Simulation summary

Compound; Space group; Case; Method; Remark; Result
MoNiO₄; Cmcm; (110)-oriented surface, d_slab = 4.7 Å; r2SCAN+rVV10; doubtful: it includes the strain energy of another functional's geometry; γ_surf 0.8 J m⁻²
V₄KCs₃N₈; P-4m2; -; HSE06; -; cell volume per atom 18 Å³ per atom
Ga₃In₄Sb₇; Imm2; Ti replacing In (Ti_In) (site 1 of 4), 1/8 substitution; LDA; doubtful: the moment doesn't fit the electron count, so bands are partly filled on this k-mesh; "total spin moment ms of the cell 0.558 μB; maximum local spin moment 0.414 μB"
PtSeTe; P2₁/m; P replacing Te (P_Te), dopant: P, 25%; r2SCAN; -; near-Fermi-level density of states (DOS, window half-width ≈ 0.4 eV) 0.235 states/eV per atom
SnPd₆Te₂; P-62m; -; PBEsol; -; near-Fermi-level density of states (DOS, window half-width ≈ 0.4 eV) 0.448 states/eV per atom
GeSi₇; P2/c; neutral interstitial Ge (Geᵢ), 32-atom supercell, Si-rich conditions; HSE06; doubtful: it includes the strain energy of another functional's geometry; ΔEf 4.0 eV
W2O3I4; C2/m; sheet, 1 layer; r2SCAN; doubtful: it includes the strain energy of another functional's geometry; formation energy per atom -1.2 eV atom⁻¹
Hf2ZrNi; P4/mmm; Ta substituting for Hf, 1 in 16; TM; -; near-Fermi-level density of states (DOS, window half-width ≈ 0.4 eV) 0.979 states/eV per atom
In₃AlW₄O₁₆; P-1; -; PBEsol; -; "near-Fermi-level density of states (DOS, window half-width ≈ 0.4 eV) 0.413 states/eV per atom; formation energy referenced to the I41/a phases of WAlO₄ and WInO₄ 27.71 meV per atom"
PbSr₄S₅; I4/m; (110)-oriented surface, d_slab = 6.7 Å; HSE06; -; valence band maximum below the vacuum level 4.5 eV
Al₂CoHf; P4/mmm; -; r2SCAN+rVV10; -; "near-Fermi-level density of states (DOS, window half-width ≈ 0.4 eV) 0.505 states/eV per atom; spin polarization near the Fermi level -13.92 %; maximum local spin moment 0.845 μB"
InAu; P6₃/mmc; (10-10)-oriented surface, d_slab = 11.2 Å; HISS+SOC; -; workfunction 4.1 eV